DFT results

According to HISS, N on O's site in HfO2 (Pca21) (on the O site with 3 Hf neighbours at a mean 2.10 Å, net spin 1 μB at charge +2 and 0 μB at charge +1, in a metastable form at charge +2) (remark: such values missed their lab check) has a classical (Franck-Condon) emission energy for radiative electron capture at charge +2 of 3.32 eV, an optical ionization energy (vertical) for electron detrapping from charge +1 of 6.35 eV, a vertical optical emission energy, defect to valence band, charge +1 before capture of 0.62 eV and a vertical photoionization energy for hole emission from charge state +2 of 3.64 eV.
At the DD-r2SCAN level, Ge on Si's site next to Zn on Si's site in diamond cubic Si (Fd-3m) (net spin 2 μB at charge 0 and 1 μB at charge -1) (remark: the spin is unsure; such values missed their lab check) shows a classical (Franck-Condon) emission energy for radiative electron capture at charge 0 of 0.74 eV and a vertical photoionization energy for hole emission from charge state 0 of 0.41 eV.
At the DFT (r2SCAN) level, Ti_Si-Mg_Si in 4H-silicon carbide (first defect on the hexagonal (h) and second on the cubic (k) Si site, net magnetic moment 3 μB when the charge is +1 and 2 μB when it is 0) (remark: the spin is unsure; the pair isn't bound at some charges; one charge would lose its carrier to a band; such energies were too low in their lab check) shows a classical (Franck-Condon) emission energy for radiative electron capture at charge +1 of 2.49 eV and a vertical photoionization energy for hole emission from charge state +1 of 0.12 eV.
At the HISS level, V_N-Zn_Al in wurtzite aluminum nitride (P6₃mc) (overall spin moment 1 μB when the defect charge is +1, 0 μB when it is 0) (remark: such values missed their lab check) shows a classical (Franck-Condon) emission energy for radiative electron capture at charge +1 of 3.33 eV, an optical ionization energy (vertical) for electron detrapping from charge 0 of 5.76 eV, a vertical optical emission energy, defect to valence band, charge 0 before capture of 0.86 eV and a vertical photoionization energy for hole emission from charge state +1 of 3.29 eV.
According to DFT (r2SCAN), interstitial B in α-quartz SiO2 (P3221) (net spin 1 μB at charge +2 and 0 μB at charge +1, in a metastable form at charge +1) (remark: one charge is never the lowest (negative U); such energies were too low in their lab check) has a classical (Franck-Condon) emission energy for radiative electron capture at charge +2 of 1.45 eV and a vertical photoionization energy for hole emission from charge state +2 of 5.15 eV.
At the HISS level, Fᵢ-Fe_Ga in hexagonal gallium nitride (overall spin moment 3 μB when the defect charge is +1, 4 μB when it is 0, metastable arrangement when it is +1) (remark: the same atoms are lower as another defect; the pair isn't bound at some charges; such values missed their lab check) shows a classical (Franck-Condon) emission energy for radiative electron capture at charge +1 of 3.08 eV and a vertical photoionization energy for hole emission from charge state +1 of 0.97 eV.
According to DFT (r2SCAN), C_O in monoclinic zirconium dioxide (P2₁/c) (3-fold Zr-coordinated O site, mean distance 2.09 Å, total magnetic moment 1 μB for q = +1 and 0 μB for q = 0, metastable configuration for q = 0) (remark: one charge is never the lowest (negative U); such energies were too low in their lab check) has a classical (Franck-Condon) emission energy for radiative electron capture at charge +1 of 0.46 eV and an optical ionization energy (vertical) for electron detrapping from charge 0 of 2.42 eV.